Computed values

KWO3 in Pm-3m, #221 by r2SCAN → shear modulus μ 137 GPa, modulus of elasticity in tension 343 GPa